First-principles data

compound & space group & system & method & remark & result \\
\hline
rock-salt magnesium oxide & - & sodium substitutional on magnesium (Na_Mg), charge 0, spin 1/2, about Cs symmetry, nucleus: O with 6 Mg at 2.09 to 2.13 Å, 2.9 Å from the atom with the most spin, mean of 2 alike & DFT-HSE06 & HSE06, which gave the structure, may spread the hole too far; its structure isn't quite that of the measured centre & isotropic ¹⁷O hyperfine coupling a -2.37 MHz; axial ¹⁷O hyperfine coupling b (A∥ = a + 2b) -7.47 MHz; quadrupole coupling eQVzz/h of ¹⁷O -0.91 MHz; field-gradient asymmetry η 0.36; net spin on the atom (in its Voronoi cell) 0.043 electrons; net s spin on the atom (in its PAW sphere) 0.001 electrons \\
In-Zn-O in the amorphous phase (In:Zn at. ratio 5:1) & - & In atom (bonded to 5 O; 2.38 Å from the defect) at an O vacancy (charge +2; the missing O was bonded to 4 In; nearest metals In at 2.4 Å, In at 2.4 Å, In at 2.6 Å, In at 2.7 Å and In at 3.6 Å) & LAK on r2SCAN geometries & such values missed their lab check, which had only other elements; a learned potential made the glass; the sign means little, as η is near 1 & quadrupole coupling C_Q of ¹¹⁵In 240 MHz \\
gas-phase dissociative electron attachment e⁻ + NbCl5(NCMe) → NbCl4(NCMe)⁻ (rearranged) + Cl & - & NCMe: acetonitrile & ωB97M-V//ωB97X-D3(BJ) & not checked against measurements; a ground state's spin is unsure & thermochemical threshold energy at 0 K 0.28 eV \\
MgSiO3 glass & - & reaction Si-O + H2 → Si-H + H-O of one molecule with one Si-O bond, product, typical Si–O bond of 1.63 Å, attacked Si: 4 O, leaving O: 1 Si, 2 Mg at 117°, 125° to the bond & r2SCAN+rVV10 & a learned potential made the glass; other bonds change too & distance from the attacked Si to the leaving O 2.62 Å; distance from the attacked Si to the molecule's attacking H 1.52 Å; distance from the molecule's attacking H to the transferred H 2.89 Å; distance from the leaving O to the transferred H 0.97 Å \\
the reaction Ir(hfac)(CO)* → Ir(hfac)* + CO* on Ir(100) & - & hfac: hexafluoroacetylacetonate & optB88-vdW//rev-vdW-DF2 & this method puts whole depositions too far uphill; a bond is so stretched that an adsorbate may be little more than its pieces & reaction energy (each species adsorbed separately) 0.02 eV \\
Si(110), with one H on each top Si atom & - & etch step H(g) → H (on the site's neighbour Si), with the surface's Si-Si parted (the first reaction of H• near the Si-Si chain bond of (*Si)(*SiH)2SiH), 1.25 nm² cell & r2SCAN+rVV10 & - & zero-point correction to the reaction energy (from the separated reactants to the product) 0.19 eV \\
monoclinic zirconium dioxide & P2_1/c, #14 & selenium substitutional on oxygen (Se_O), O site type: 3 × Zr at mean 2.09 Å, spin polarization 0 μB at q = +8 and 1 μB at q = +7 & DD-r2SCAN & it has rearranged away from the named sites; one charge is never the lowest (negative U); an unsure charge correction; such values missed their lab check & relaxation energy (charge +8, from the geometry of charge +7) 2.10 eV; Huang Rhys factor (charge +8, from the geometry of charge +7) 53; effective phonon energy (charge +8, along the +8/+7 configuration coordinate) 37 meV; relaxation energy (charge +7, from the geometry of charge +8) 2.21 eV; Huang Rhys factor (charge +7, from the geometry of charge +8) 75; effective phonon energy (charge +7, along the +8/+7 configuration coordinate) 27 meV \\
Ge(100)-(2×1), with one H on each dimer atom & - & reaction Ge-H* + Zr(NMe2)4 → Ge-NMe2* + ZrH(NMe2)3 (ligand's swap with surface hydrogen), 1.28 nm² cell & transition-state theory on rev-vdW-DF2//r2SCAN+rVV10 & not checked against measurements; the products lie above the transition state & log10 of the rate constant of crossing the barrier in s⁻¹ (from the adsorbed state, 100 °C) 3.0; log10 of the rate constant of crossing the barrier in s⁻¹ (from the adsorbed state, 200 °C) 4.8; log10 of the rate constant of crossing the barrier in s⁻¹ (from the adsorbed state, 300 °C) 6.0; log10 of the rate constant of crossing the barrier in s⁻¹ (from the adsorbed state, 400 °C) 6.8 \\